Calculated properties

compound, case, method, remark, result
GaF3 in the amorphous phase, "ligand transfer F* + Sn(acac)2 → acac* + SnF(acac), which hands acac to a top Ga atom (originally bonded to 5 F), 1.39 nm² surface cell", rev-vdW-DF2//r2SCAN+rVV10, r2SCAN+rVV10 missed its lab check on barriers; a lower path may exist; one site of one small amorphous model, activation barrier (from the adsorbed state) 0.65 eV; transition-state energy (relative to the separated reactants) -0.86 eV; reverse barrier (from the adsorbed products) 1.07 eV
"Si0.5Ge0.5(100)-(2×1), with one H on each dimer atom", "etch step (*Ge)(*Si)(*SiH)GeF + HF(g) → (*Si)(*SiH)GeF2 + *GeH (HF breaking the Ge-Ge back bond), at the Ge that starts bonded to F at 1.77, Si at 2.40, Si at 2.47 and Ge at 2.44 Å, whose 2.44 Å bond breaks, 1.22 nm² cell", r2SCAN+rVV10, this method missed its lab check on barriers; one random arrangement of the alloy, activation barrier (from the adsorbed state) 1.75 eV; transition-state energy (relative to the separated reactants) 1.20 eV; reverse barrier 1.10 eV